First-principles data

formula	symmetry	case	method	remark	result
disilicon dinitride oxide (Si2N2O)	Cmc21	Cu_{i}[0], 30 atoms/cell	DFT (PBEsol)	-	total magnetization of the cell 0.974 μB; maximum spin magnetic moment on a single atom 0.267 μB
Li2In2SeS3	C2	P_{S} (site 2 of 2), doped with 16.7% phosphorus	PBEsol+D3(BJ)	-	total magnetization of the cell 1 μB; maximum spin magnetic moment on a single atom 0.276 μB
wurtzite cadmium selenide	P63mc	As_{Se}, on 1 of 18 sublattice sites	PBE+D4	doubtful	total magnetization of the cell 0.005 μB; maximum spin magnetic moment on a single atom 0.001 μB
O3-NaScO2	R-3m	neutral Sc vacancy, 28-atom cell	DFT (PBE)	-	total magnetization of the cell 3 μB; maximum spin magnetic moment on a single atom 0.222 μB
InGa3Se2S2	P3m1	Br substituting for Se (site 1 of 2), 12.5% Br	PBEsol+D3(BJ)	doubtful: the moment doesn't fit the electron count, so bands are partly filled on this k-mesh	total magnetization of the cell 0.553 μB; maximum spin magnetic moment on a single atom 0.051 μB
ZrSi5C6	R3	V_{Si}[0] (site 3 of 3), 24 atoms/cell	DFT (PBE)	doubtful: the moment doesn't fit the electron count, so bands are partly filled on this k-mesh	total magnetization of the cell 1.85 μB; maximum spin magnetic moment on a single atom 0.302 μB
ferroelectric lithium niobate	R3c	Nb_{Li}[0], 40 atoms/cell	DFT (PBE)	-	total magnetization of the cell 2 μB
AlBN2	Pmc21	V_{N}[0] (next to 2 Al and 2 B), 64 atoms/cell	r2SCAN+D3(BJ)	-	total magnetization of the cell 1 μB; maximum spin magnetic moment on a single atom 0.072 μB
cobalt triantimonide skutterudite	-	Ni_{Co}, doped with 25% nickel	DFT (r2SCAN)	doubtful: the moment doesn't fit the electron count, so bands are partly filled on this k-mesh	total magnetization of the cell 0.750 μB; maximum spin magnetic moment on a single atom 0.242 μB
Na2LiN3O6	Cm	neutral Na vacancy, 24-atom cell	DFT-LDA	-	total magnetization of the cell 1 μB; maximum spin magnetic moment on a single atom 0.137 μB
HfSSe	-	V_{Se}[0] in a sheet, 36 atoms/cell	SCAN	doubtful	total magnetization of the cell 0.500 μB; maximum spin magnetic moment on a single atom 0.051 μB
cobalt(II,III) oxide (Co3O4)	I41/amd	In_{Co} (6-fold site), on 1 of 12 sublattice sites	DFT (PBEsol)	doubtful: a reported test of magnetic order or of stability may not show what is said of it	total magnetization of the cell 11.99 μB
InGaAlAs3	P3m1	V_{As}[0] (next to 3 Al and 1 In), 24 atoms/cell	DFT (PBE)	doubtful: the moment doesn't fit the electron count, so bands are partly filled on this k-mesh	total magnetization of the cell 0.751 μB; maximum spin magnetic moment on a single atom 0.041 μB
B3 zinc oxide	-	V_{Zn}[0], 32 atoms/cell	DFT-LDA	doubtful: the moment doesn't fit the electron count, so bands are partly filled on this k-mesh	total magnetization of the cell 1.725 μB; maximum spin magnetic moment on a single atom 0.245 μB
tetragonal PbTiO3	P4mm	Ga substituting for Pb, 1 in 6	DFT (PBE)	doubtful	total magnetization of the cell 1 μB
cesium dichloroiodide (CsICl2)	R-3m	Te_{I}, on 1 of 8 sublattice sites	DFT (PBEsol)	-	total magnetization of the cell 1 μB; maximum spin magnetic moment on a single atom 0.308 μB
CdZnS2	P3m1	V_{Zn}[0], 36 atoms/cell	DFT (PBEsol)	doubtful: the moment doesn't fit the electron count, so bands are partly filled on this k-mesh	total magnetization of the cell 0.501 μB; maximum spin magnetic moment on a single atom 0.064 μB
CuCrS2	R3m	Pb substituting for Cr, 1 in 7	DFT (PBEsol)	-	total magnetization of the cell 17 μB; maximum spin magnetic moment on a single atom 2.752 μB
Ge5SiN8	Pm	Ga substituting for Ge (site 1 of 5), 1 in 10	DFT (r2SCAN)	-	total magnetization of the cell 0.998 μB; maximum spin magnetic moment on a single atom 0.188 μB
RbPb2PBr2	P-6m2	Se substituting for Br, 25% Se	DFT-LDA	doubtful	total magnetization of the cell 0.002 μB; maximum spin magnetic moment on a single atom 0.000 μB
marcasite-type FeSe2	Pnnm	Sb substituting for Se, 1 in 16	DFT (PBE)	doubtful: the moment doesn't fit the electron count, so bands are partly filled on this k-mesh	total magnetization of the cell 0.832 μB; maximum spin magnetic moment on a single atom 0.182 μB
zinc sulfide (ZnS)	P3m1	In_{Zn}, on 1 of 18 sublattice sites	DFT (PBE)	doubtful	total magnetization of the cell 0.926 μB
YSc2InN4	P2/m	V_{In}[0], 32 atoms/cell	DFT-LDA	doubtful	total magnetization of the cell 0.001 μB; maximum spin magnetic moment on a single atom 0.000 μB
tantalum pentoxide (Ta2O5)	Cmmm	W_{Ta}, doped with 25% tungsten	DFT (PBE)	doubtful	total magnetization of the cell 0.305 μB; maximum spin magnetic moment on a single atom 0.208 μB
beta-gallium selenide	P63/mmc	Ga_{Se}[0], 32 atoms/cell	PBE+D3(BJ)	doubtful: the moment doesn't fit the electron count, so bands are partly filled on this k-mesh	total magnetization of the cell 0.778 μB; maximum spin magnetic moment on a single atom 0.111 μB
In2GaN3	P3m1	Zn_{In} (site 1 of 2), on 1 of 8 sublattice sites	DFT-LDA	doubtful	total magnetization of the cell 0.000 μB; maximum spin magnetic moment on a single atom 0.000 μB
Cu2InAlO4	P-3m1	Mg_{Cu}, on 1 of 8 sublattice sites	DFT (PBEsol)	doubtful	total magnetization of the cell 0.125 μB; maximum spin magnetic moment on a single atom 0.005 μB
zinc metatitanate (ZnTiO3)	P-1	In_{Zn}, on 1 of 6 sublattice sites	DFT (PBEsol)	-	total magnetization of the cell 1 μB; maximum spin magnetic moment on a single atom 0.173 μB
HgZnS2	P3m1	V_{Hg}[0] (site 3 of 3), 36 atoms/cell	DFT (PBE)	doubtful	total magnetization of the cell 0.119 μB; maximum spin magnetic moment on a single atom 0.030 μB
MoSSe	P-6m2	V_{Mo}[0] (next to 6 S), +0.8% biaxial strain in the (0001) plane, 24-atom supercell	PBE+D3(BJ)	doubtful: the moment doesn't fit the electron count, so bands are partly filled on this k-mesh	total magnetization of the cell 1.685 μB; maximum spin magnetic moment on a single atom 0.250 μB
MgF2	P3121	O substituting for F, 5.56% O	RPBE	-	total magnetization of the cell 1 μB; maximum spin magnetic moment on a single atom 0.524 μB
alpha-Si3N4	P31c	neutral Si vacancy (site 2 of 2), 28-atom cell	DFT (PBE)	-	total magnetization of the cell 4 μB; maximum spin magnetic moment on a single atom 0.318 μB